Computed values

GaSb in F-43m, recoiling Ga atom, bonded to 4 Sb, 144-atom cell at 0 K, kicked about 3° off [111], 3° from pointing at a bonded neighbour, on a line that passes 0.1 Å from the Sb atom 2.6 Å ahead, one trajectory after a recoil of 14.3 eV
functional: r²SCAN molecular dynamics
remark: the pseudopotentials are a few % off in the closest collision
displacement of the primary knock-on atom from its lattice site at 58.69 fs: 0.45 angstrom
displacement of the primary knock-on atom from its lattice site at 86.17 fs: 0.36 angstrom
displacement of the primary knock-on atom from its lattice site at 134.44 fs: 1.19 angstrom
displacement of the primary knock-on atom from its lattice site at 193.45 fs: 2.18 angstrom
displacement of the primary knock-on atom from its lattice site at 290.95 fs: 2.34 angstrom
displacement of the primary knock-on atom from its lattice site at 434.54 fs: 0.14 angstrom

Si₂N₂O, primary knock-on silicon atom, sinoite structure, axes c < b < a, bonded to 3 N and 1 O, 200-atom cell at 0 K, kicked along [-0.25 0.69 1], 46° from pointing at a bonded neighbour, on a line that passes 0.5 Å from the O atom 3.3 Å ahead, one trajectory after a recoil of 46.9 eV
functional: r²SCAN molecular dynamics
displacement of the primary knock-on atom from its lattice site at 3.77 fs: 0.66 angstrom
displacement of the primary knock-on atom from its lattice site at 5.06 fs: 0.87 angstrom
displacement of the primary knock-on atom from its lattice site at 7.79 fs: 1.28 angstrom
displacement of the primary knock-on atom from its lattice site at 10.75 fs: 1.69 angstrom
displacement of the primary knock-on atom from its lattice site at 16.8 fs: 2.26 angstrom
displacement of the primary knock-on atom from its lattice site at 25.04 fs: 2.48 angstrom

BN, recoiling N atom, hexagonal BN structure, bonded to 3 B, 192-atom cell at 0 K, at r2SCAN+rVV10's lattice, kicked about 3° off [-1010], 3° from pointing at a bonded neighbour, on a line that passes 0.1 Å from the B atom 1.4 Å ahead, one trajectory after a recoil of 88.7 eV
functional: r²SCAN molecular dynamics
displacement of the primary knock-on atom from its lattice site at 25.74 fs: 0.83 angstrom
displacement of the primary knock-on atom from its lattice site at 38.83 fs: 1.45 angstrom
displacement of the primary knock-on atom from its lattice site at 58.23 fs: 1.52 angstrom
displacement of the primary knock-on atom from its lattice site at 86.62 fs: 0.87 angstrom
displacement of the primary knock-on atom from its lattice site at 129.82 fs: 0.31 angstrom
displacement of the primary knock-on atom from its lattice site at 194.93 fs: 0.36 angstrom